Calculated properties

We ran r²SCAN on Ni$_{2}$RuInB (space group P4/mmm) and found that its Ni 3d PDOS at E$_{F}$ (states/eV/Ni atom) is 0.27, its Ru 4d PDOS at E$_{F}$ (states/eV/Ru atom) is 0.36, its In 5s PDOS at E$_{F}$ (states/eV/In atom) is 0.002, its In 5p PDOS at E$_{F}$ (states/eV/In atom) is 0.049 and its B 2p PDOS at E$_{F}$ (states/eV/B atom) is 0.041.

We ran r²SCAN on Ag$_{2}$RhF$_{6}$ (space group P2$_{1}$/c) and found that its Ag 4d PDOS at E$_{F}$ (states/eV/Ag atom) is 0.59, its Rh 4d PDOS at E$_{F}$ (states/eV/Rh atom) is 1.66 and its F 2p PDOS at E$_{F}$ (states/eV/F atom) is 0.19.

We ran r²SCAN+rVV10 on La$_{2}$SnP (space group Cmcm) and found that its La 5d PDOS at E$_{F}$ (states/eV/La atom) is 0.70, its La 4f PDOS at E$_{F}$ (states/eV/La atom) is 0.042, its Sn 5s PDOS at E$_{F}$ (states/eV/Sn atom) is 0.004, its Sn 5p PDOS at E$_{F}$ (states/eV/Sn atom) is 0.31 and its P 3p PDOS at E$_{F}$ (states/eV/P atom) is 0.038.

We ran r²SCAN on V$_{3}$W$_{3}$Si$_{2}$ (space group R32) and found that its V 3d PDOS at E$_{F}$ (states/eV/V atom) is 0.58, its W 5d PDOS at E$_{F}$ (states/eV/W atom) is 0.31 and its Si 3p PDOS at E$_{F}$ (states/eV/Si atom) is 0.062.

We ran r²SCAN on TaPt$_{9}$Cu$_{2}$ (space group P4/mmm) and found that its Ta 5d PDOS at E$_{F}$ (states/eV/Ta atom) is 0.77, its Pt 5d PDOS at E$_{F}$ (states/eV/Pt atom) is 0.99 and its Cu 3d PDOS at E$_{F}$ (states/eV/Cu atom) is 0.52.

When ScRh$_{3}$Ga$_{2}$ (space group P$\bar{3}$m1) is calculated with r²SCAN, the Sc 3d PDOS at E$_{F}$ (states/eV/Sc atom) is 0.22, the Rh 4d PDOS at E$_{F}$ (states/eV/Rh atom) is 0.25, the Ga 4s PDOS at E$_{F}$ (states/eV/Ga atom) is 0.019 and the Ga 4p PDOS at E$_{F}$ (states/eV/Ga atom) is 0.16.

When CoIn (space group P6/mmm) is calculated with r²SCAN, the Co 3d PDOS at E$_{F}$ (states/eV/Co atom) is 0.69, the In 5s PDOS at E$_{F}$ (states/eV/In atom) is 0.025 and the In 5p PDOS at E$_{F}$ (states/eV/In atom) is 0.30.

When Tl$_{3}$MnO$_{6}$ (space group R$\bar{3}$) is calculated with r²SCAN, the Tl 6s PDOS at E$_{F}$ (states/eV/Tl atom) is 0.085, the Tl 6p PDOS at E$_{F}$ (states/eV/Tl atom) is 0.026, the Mn 3d PDOS at E$_{F}$ (states/eV/Mn atom) is 0.62 and the O 2p PDOS at E$_{F}$ (states/eV/O atom) is 0.11.

When MgZr$_{3}$P$_{4}$ (space group P2/c) is calculated with r²SCAN, the Zr 4d PDOS at E$_{F}$ (states/eV/Zr atom) is 0.72 and the P 3p PDOS at E$_{F}$ (states/eV/P atom) is 0.12.

When CaYGaGe (space group Amm2) is calculated with r²SCAN, the Ca 3d PDOS at E$_{F}$ (states/eV/Ca atom) is 0.46, the Y 4d PDOS at E$_{F}$ (states/eV/Y atom) is 0.92, the Ga 4s PDOS at E$_{F}$ (states/eV/Ga atom) is 0.018, the Ga 4p PDOS at E$_{F}$ (states/eV/Ga atom) is 0.37, the Ge 4s PDOS at E$_{F}$ (states/eV/Ge atom) is 0.014 and the Ge 4p PDOS at E$_{F}$ (states/eV/Ge atom) is 0.13.

When Ta4C2AsP (space group P-6m2) is calculated with r²SCAN, the Ta 5d PDOS at E$_{F}$ (states/eV/Ta atom) is 0.46, the C 2p PDOS at E$_{F}$ (states/eV/C atom) is 0.078, the As 4s PDOS at E$_{F}$ (states/eV/As atom) is 0.014, the As 4p PDOS at E$_{F}$ (states/eV/As atom) is 0.16 and the P 3p PDOS at E$_{F}$ (states/eV/P atom) is 0.12.

We ran r²SCAN on Y$_{3}$NiPt$_{2}$Pb$_{3}$ (space group P$\bar{6}$2m) and found that its Y 4d PDOS at E$_{F}$ (states/eV/Y atom) is 0.42, its Ni 3d PDOS at E$_{F}$ (states/eV/Ni atom) is 0.48, its Pt 5d PDOS at E$_{F}$ (states/eV/Pt atom) is 0.14, its Pb 6s PDOS at E$_{F}$ (states/eV/Pb atom) is 0.054 and its Pb 6p PDOS at E$_{F}$ (states/eV/Pb atom) is 0.34.